DFT results

cubic PdCu3(100)/orthorhombic SrH2(100) / r2SCAN+rVV10 with HSE06 band edges (remark: this method failed a lab check: a barrier's change between two metals on one substrate) / electron barrier: 1.67 eV / hole barrier: 2.54 eV
Fm-3m Ag(100) on R-3m CuAlO2(01-12) / r2SCAN+rVV10 with HSE06 band edges (remark: this method failed a lab check: a barrier's change between two metals on one substrate) / electron barrier: 1.36 eV / hole barrier: 2.14 eV
Pm-3m TaIr3(111) on P63/mmc Sc2O2S(0001) / r2SCAN+rVV10 with HSE06 band edges (remark: this method failed a lab check: a barrier's change between two metals on one substrate) / electron barrier: 1.21 eV / hole barrier: 2.03 eV
body-centered cubic W(110)/hexagonal BaAgSb(11-20), coincidence cell 2 / r2SCAN+rVV10 with HSE06 band edges (remark: this method failed a lab check: a barrier's change between two metals on one substrate) / electron barrier: 0.174 eV / hole barrier: 0.181 eV
face-centered cubic Al(110)/triclinic Nb2Se9(010), coincidence cell 3 / r2SCAN+rVV10 with HSE06 band edges (remark: this method failed a lab check: a barrier's change between two metals on one substrate) / electron barrier: 0.918 eV / hole barrier: 0.570 eV
hexagonal WN(10-10)/tetragonal AuI(001) / r2SCAN+rVV10 with HSE06 band edges (remark: this method failed a lab check: a barrier's change between two metals on one substrate) / electron barrier: 1.90 eV / hole barrier: 0.197 eV
I41/amd Mo2N(001) on Fm-3m NiO(100) / r2SCAN+rVV10 with HSE06 band edges (remark: this method failed a lab check: a barrier's change between two metals on one substrate) / electron barrier: 1.44 eV / hole barrier: 3.19 eV
cubic TaC(100)/tetragonal BAsO4(100) / r2SCAN+rVV10 with HSE06 band edges (remark: this method failed a lab check: a barrier's change between two metals on one substrate) / electron barrier: 1.64 eV / hole barrier: 5.10 eV
face-centered cubic Au(111)/rhombohedral Tl2O(0001), coincidence cell 2 / r2SCAN+rVV10 with HSE06 band edges (remark: this method failed a lab check: a barrier's change between two metals on one substrate) / electron barrier: -0.0933 eV / hole barrier: 1.06 eV
Ir(111) on Cu2O(111) (cuprite structure) / r2SCAN+rVV10 with HSE06 band edges / electron barrier: 1.19 eV
tetragonal TiGa3(112)/tetragonal WO3(001), coincidence cell 2 / r2SCAN+rVV10 with HSE06 band edges (remark: this method failed a lab check: a barrier's change between two metals on one substrate) / electron barrier: -0.537 eV / hole barrier: 2.20 eV
interface between Au(111) and MgCO3(10−14) (calcite type) / r2SCAN+rVV10 with HSE06 band edges / electron barrier: 3.49 eV
tetragonal CuAl2(101)/hexagonal PrBr3(10-10) / r2SCAN+rVV10 with HSE06 band edges (remark: this method failed a lab check: a barrier's change between two metals on one substrate; 4f levels left out) / electron barrier: 0.836 eV / hole barrier: 3.47 eV
TiSi on AlGaSb2(110) / r2SCAN with HSE06 band edges (remark: this method failed a lab check: a barrier's change between two contacts on one III–V crystal; this method failed a lab check: a barrier's change between two nitrides or other such compounds on Si or Ge) / electron barrier: 0.494 eV / hole barrier: 0.354 eV
monolayer InSe on Mg(10-10) / r2SCAN+rVV10 with HSE06 band edges (remark: this method failed a lab check: a barrier's change between two contacts, against spectra) / electron barrier: 0.0392 eV / hole barrier: 2.37 eV
Pm-3m NiAl(110) on P4/nmm ThOTe(001) / r2SCAN+rVV10 with HSE06 band edges (remark: this method failed a lab check: a barrier's change between two metals on one substrate) / electron barrier: -0.247 eV / hole barrier: 0.788 eV
rock-salt NbN(100)/wurtzite-stannite Cu2CdSiS4(010) / r2SCAN+rVV10 with HSE06 band edges (remark: this method failed a lab check: a barrier's change between two metals on one substrate) / electron barrier: 0.396 eV / hole barrier: 1.96 eV
1L-ZrS3 supported on VN(100) / r2SCAN+rVV10 with HSE06 band edges (remark: this method failed a lab check: a barrier's change between two contacts, against spectra) / electron barrier: 0.0157 eV / hole barrier: 2.01 eV
body-centered cubic V(110)/monoclinic PbTi3O7(001) / r2SCAN+rVV10 with HSE06 band edges (remark: this method failed a lab check: a barrier's change between two metals on one substrate) / electron barrier: 0.609 eV / hole barrier: 2.68 eV
Ir(111) on SnO2-ended BaSnO3(001) (cubic perovskite structure) / r2SCAN+rVV10 with HSE06 band edges / electron barrier: 0.253 eV
MgCu2-type ZrW2(110)/rhombohedral NdAlO3(10-14) / r2SCAN+rVV10 with HSE06 band edges (remark: this method failed a lab check: a barrier's change between two metals on one substrate; 4f levels left out) / electron barrier: 1.52 eV / hole barrier: 4.16 eV
cubic YB6(110)/orthorhombic Si2CN4(100) / r2SCAN+rVV10 with HSE06 band edges (remark: this method failed a lab check: a barrier's change between two metals on one substrate) / electron barrier: 2.97 eV / hole barrier: 2.80 eV
VSi2 contact on Ge(111) / r2SCAN with HSE06 band edges / electron barrier: 0.578 eV / hole barrier: 0.0743 eV
Fm-3m TiN(100) on I41/a HfGeO4(001) / r2SCAN+rVV10 with HSE06 band edges (remark: this method failed a lab check: a barrier's change between two metals on one substrate) / electron barrier: 1.08 eV / hole barrier: 5.17 eV